First-principles data

Task: estimate the spin-polarized r2SCAN+rVV10 on geometries relaxed without spin result for a shorted capacitor of polar (Pca21) Hf0.5Zr0.5O2 (001) between Ta-ended TaN(111) electrodes (8 cation planes thick, ordered alloy, rock-salt TaN strained to fit the film, abrupt single-domain model, polarization counted from cubic fluorite, with 1/2 O removed and 1/2 N added for each outermost cation at its top interface, polarized toward the top interface) (remark: not checked against measurements; an electrode reconstructed; an electrode reconstructed in the reference capacitor; includes any change in the interface's reconstruction).
Answer: energy change from the stoichiometric interface (relative to O2 and N2 at 0 K, uncorrected) 2.30 eV per O replaced